Mn2PCl [P3m1], spins ferromagnetic by r²SCAN → average DOS within approximately ±0.2 eV of the Fermi level 0.385 states/eV per atom, ⟨v_F⟩ 3.070 10⁵ m/s, electron spin polarization in an energy window around E_F -52.77 %, maximum spin magnetic moment on a single atom 3.796 μB
Ba2TiMoO6 [P4/mmm, #123] by PBEsol → average DOS within approximately ±0.2 eV of the Fermi level 0.261 states/eV per atom
TiV2Si2C5 [R3m, #160] by MS2 → average DOS within approximately ±0.2 eV of the Fermi level 0.414 states/eV per atom
zirconium mononitride [P6_3/mmc, #194], -0.8% isotropic strain within the (0001) plane by r²SCAN → average DOS within approximately ±0.2 eV of the Fermi level 0.271 states/eV per atom, energy difference ΔE with respect to the unstrained lattice 3.207 meV/atom, mean in-plane stress σ_∥ (positive = tensile) -4.961 GPa